First-principles data

| Compound | Space group | System | Theory | Remark | Surface energy per unit area [J/m^2] |
|---|---|---|---|---|---|
| Heusler MnRu2Ga | Fm-3m | (110) surface, 8.4 Å film | SOGGA | not the ground state; doubtful: it includes the strain energy of another functional's geometry | 2.8 |
| Zr4TiC5 | I4/mmm | (0 0 1) facet, 11.5 Å film | GGA-PBEsol | - | 1.8 |
| Ca3Mg2In2 | Immm | (1 0 0) facet, 9.3 Å film | HSE12s | doubtful: it includes the strain energy of another functional's geometry | 0.6 |
| Ti3TaW4 | Cmm2 | (0 1 0) facet, 9.0 Å film | GGA-PBEsol | - | 2.8 |
| Au4Ag | C2/m | (1 1 0) facet, 10.3 Å film | HSE06 hybrid DFT | doubtful: it includes the strain energy of another functional's geometry | 1.0 |
| Bi2InS4I | C2/m | (0 1 0) facet, 5.9 Å film | HSE06 hybrid DFT | - | 0.4 |
| Ag3PSe4 | Pmn21 | (100) surface, 11.8 Å film | MACE-MPA-0 (machine-learned potential) | - | 0.2 |
| vacancy-ordered double perovskite Cs2TeCl6 | Fm-3m | (111) surface, 6.0 Å film | PET-OMat-S (machine-learned potential) | - | 0.0 |
| WTi3O8 | Immm | (0 0 1) facet, 10.0 Å film | GGA-PBEsol | doubtful | 0.6 |
| CdZn2S3 | Cc | (0 1 0) facet, 17.6 Å film | Stillinger-Weber (force field) | - | 1.1 |
| Y2RhPd | Fm-3m | (1 1 0) facet, 7.3 Å film | r2SCAN meta-GGA | - | 1.3 |
| Ag4In | R-3m | (0001) facet, 11.7 Å film | HSE12s | doubtful: it includes the strain energy of another functional's geometry | 0.8 |
| LaYNi4Sn2 | P-6m2 | (11-20) facet, 8.7 Å film | GGA-PBEsol | - | 1.4 |
| WPt3Cu2 | P4/mmm | (110) surface, 3.9 Å film | r2SCAN meta-GGA | - | 2.2 |
| Ca4Mg | P-421c | (1 1 0) facet, 5.0 Å film | PET-OMat-S (machine-learned potential) | - | 0.4 |
| Sc4PS4 | I4/m | (1 1 0) facet, 11.5 Å film | HSE06 hybrid DFT | doubtful: it includes the strain energy of another functional's geometry | 1.0 |